DFT results

formula; case; functional; remark; electron affinity [eV]
HfNBr; two-dimensional (2D) nanosheet, ε_biax = +3% in plane; PBE0@PBE; -; 3.65
GaSBr; sheet; PBEsol; -; 4.86
SnS; two-dimensional (2D) nanosheet; HSE06; -; 2.85
PbSnCl4; two-dimensional (2D) nanosheet; PBE; -; 4.35
BiSbSe3; sheet; PBEsol+D3; doubtful; 5.00
MoW3Se6Te2; two-dimensional (2D) nanosheet, -1% in-plane uniaxial strain perpendicular to the shortest lattice vector; PBEsol; doubtful; 3.45
WSe2; two-dimensional (2D) nanosheet; PBE; -; 3.55
BiInS3; sheet; SCAN; doubtful; 4.71
CsF; two-dimensional (2D) nanosheet, keeping the TlF lattice; HSE06@PBE; -; 0.62
HfS2; two-dimensional (2D) nanosheet; HSE06@PBE; -; 4.72
W3S4Se2; two-dimensional (2D) nanosheet; PBE; doubtful; 4.03
GeTaVS6; two-dimensional (2D) nanosheet, uniaxial strain of +6% in the sheet plane, transverse to the shortest primitive vector, no Poisson relaxation; PBEsol; -; 5.53